Crystal	Symmetry	System	Theory	Remark	Result
ordered AlSb$_{0.2}$As$_{0.8}$	Immm	-	hybrid DFT (HSE06)	-	mean density of states in a window of roughly ±0.2 eV centred on E$_F$ 0.256 states/eV per atom
K2NiF4-type Ca2SiO4	I4/mmm	+3% shear strain between [001] and [100]	hybrid DFT (HSE06)	-	mean nearest-neighbour distance 1.941 Å; minimum distance from Si to its nearest neighbors 1.783 Å; maximum distance from Si to its first-shell neighbors 1.801 Å
Nb$_5$W$_2$	R$\bar{3}$m	-	hybrid DFT (HSE06)	doubtful: it includes the strain energy of another functional's geometry	heat of formation -0.02 eV/atom
CuHg2AlTe4	I-4	-	hybrid DFT (HSE06)	-	electron effective mass m* 0.07 m_0
ordered AgBTe$_{1.5}$Se$_{0.5}$	C2	-	DFT (r2SCAN)	-	mean atomic volume 22.9 A^3/atom
Rh$_3$In$_4$	R$\bar{3}$m	-	hybrid DFT (HSE06)	doubtful: it includes the strain energy of another functional's geometry	heat of formation -0.60 eV/atom
AlBN$_2$	R3m	-	DFT (LDA)	-	theoretical minimum vertical band gap 3.947 eV
VRu$_2$	Immm	-	DFT (r2SCAN)	-	ρ 10.38 g cm⁻³; mean nearest-neighbour distance 2.645 Å; a-axis length 2.708 Å; lattice parameter b 3.679 Å; c-axis lattice parameter 8.127 Å; ⟨d$_{NN}$⟩ (Ru site, 12-fold coordination) 2.675 Å
ZrTi2N	Cmmm	-	DFT (PBEsol)	-	K$_0$ 149 GPa
LaTiRh$_2$Zn	I$\bar{4}$m2	-	PBEsol+DMFT	-	long-time d-shell moment in the paramagnet (maximum over sites) 0.162 Bohr magnetons; largest instantaneous d-shell moment m$_{inst}$ 1.606 Bohr magnetons; quasiparticle mass enhancement 1/Z 1.115
Cd$_3$BeSeTe$_3$	R3m	-	hybrid DFT (HSE06)	-	heat of formation -0.57 eV/atom
antiperovskite Mg3NAs	Pm-3m	at 10 GPa	LAK	-	mean atomic volume 13.6 A^3/atom
Sr2ZnCd3Pb2Si2	C2	-	DFT (LDA)	doubtful: it includes the strain energy of another functional's geometry	heat of formation -0.20 eV/atom
HfAl$_5$	Cmmm	+1% uniaxial strain along [001]	hybrid DFT (HSE06)	-	mean atomic volume 17.0 A^3/atom
HfTiSnO6	P312	-	hybrid DFT (HSE06)	-	highest zone-center phonon frequency of the computed cell 739.5 cm^-1; energy relative to the composition-weighted average of Ti$_2$SnO$_6$ and Hf$_2$SnO$_6$ in their P$\bar{3}$1m forms 14.22 meV per atom
LuTaO4	P2/c	+2.4% uniaxial strain along [010]	PET-MAD-S 1.6 (machine-learned potential)	-	lowest optical phonon frequency at Γ (imaginary shown as negative) 84.40 cm^-1
NbW3CN3	Amm2	-	MACE-MPA-0 (machine-learned potential)	-	Hill shear modulus 151.0 GPa; E$_{Hill}$ 399.6 GPa; Voigt-Reuss-Hill Poisson ratio ν$_{VRH}$ 0.323; polycrystalline P-wave velocity 6.387 km s⁻¹; transverse acoustic velocity v$_T$ in polycrystalline form 3.264 km s⁻¹; θ$_D$ from the mean sound velocity 501.5 K
Sr$_2$CuInO$_3$S	P4/nmm	-	DFT (r2SCAN)	-	mean atomic volume 16.2 A^3/atom
Hg2Zn3CdSe6	P1	-	r²SCAN+SOC	doubtful: it includes the strain energy of another functional's geometry	heat of formation -0.63 eV/atom
L12 Ni$_3$Sn	Pm$\bar{3}$m	-1.5% biaxial strain in the (001) plane	DFT (PBEsol)	-	lowest optical phonon frequency at Γ (imaginary shown as negative) 142.9 cm^-1
MgHgZnSe$_3$	P3m1	-1% biaxial strain in the (11-20) plane	PET-MAD-S 1.6 (machine-learned potential)	-	lowest optical phonon frequency at Γ (imaginary shown as negative) 29.82 cm^-1
MgAg2GeSe4	I-4	+1.6% uniaxial strain along [100], other dimensions held	hybrid DFT (HSE06)	-	theoretical minimum vertical band gap 1.563 eV; ΔE vs. the undeformed cell 1.300 meV per atom; σ (uniaxial, tension positive) 0.985 GPa
MgAu$_2$Sn	P4/mmm	-	DFT (r2SCAN)	-	mean atomic volume 19.3 A^3/atom
Al5N2PAs2	R3m	at 2 GPa	PBE0	-	theoretical bandgap 0.61 eV